Simulation summary

r2SCAN predicts that V5GaC2 in Amm2 has a crystal density of 6.13 g/cc, a ΔE vs. competing phases of 85 meV per atom, a cohesive energy of the solid of 5.60 eV/atom and a DOS at the Fermi level of 0.61 per eV per atom.
Boltzmann equation in r2SCAN+rVV10 gives Pb2P2Se6 in P21/c a fractional contribution of intermode tunnelling to κph at room temperature from the phonon Boltzmann equation in r2SCAN of 36.67 %, a κph anisotropy ratio (max/min, 300 K, r2SCAN-BTE) of 1.18, a κ_lat along the lowest-conductivity axis (T = 300 K, BTE, r²SCAN) of 0.35 W/m·K, an average phonon linewidth-to-frequency ratio at room temperature from the Boltzmann transport equation with r2SCAN of 6.59 % and an isotropic average of the lattice thermal conductivity tensor at room temperature (Boltzmann transport, r2SCAN meta-GGA) of 0.37 W/m·K.
r2SCAN gives In5As3S3 in Pmm2 a volume per atom of 28.6 Å³/atom.
r2SCAN gives KInCr2O8 in C2/m, monoclinic a total magnetic moment per atom of 0.00 μB per atom.
Slack's formula on r2SCAN's elastic constants predicts that PrZnSbO in P4/nmm has a phonon thermal conductivity at room temperature (Slack model) of 2.1 W/m·K.
Boltzmann equation in r2SCAN, with Ba's mass set to 56.4 predicts that Ba4ZrN4 in P-1 (temperature: 300, grain: 20, mass of: Ba, mass: 56.4) has a κl,avg (300 K, BTE, r2SCAN, mass of one element modified) of 1.34 W/m·K, a maximum directional κL at room temperature from the r2SCAN phonon Boltzmann transport equation with one element's mass modified of 1.59 W/m·K, a smallest principal component of the lattice thermal conductivity tensor at room temperature from the Boltzmann transport equation with r²SCAN and a modified mass for one element of 1.18 W/m·K, a ratio of κph along the most conductive direction to that along the least conductive at room temperature with one element assigned a different mass (Boltzmann transport, r²SCAN meta-GGA) of 1.34, a direction-averaged κL at room temperature without isotope scattering (r2SCAN phonon BTE, modified atomic mass for one element) of 1.34 W/m·K and a r²SCAN BTE mode-averaged phonon linewidth normalized by frequency at room temperature with mass substitution on one element of 7.02 %.
Meep, on r2SCAN predicts that Ca2Co2GeN in Immm, orthorhombic has a wire-grid polarizer extinction ratio at 248 nm of 19.8 dB and a WGP transmission T (λ = 248 nm) of 44 %.
r2SCAN gives KNb2S4 in Imm2, orthorhombic (wavelength: 1240, thickness: 10) a lowest principal plasma energy of 0.17 eV, an ωp,mid/ωp,max (principal values) of 0.97, a width of the transparency window above the lowest plasmon of 1.23 eV, a reflectance R at λ = 1240 nm of 9 %, a plasmonic FOM (−Re ε/Im ε) at 1240 nm of 0.00 and a L* value of 61.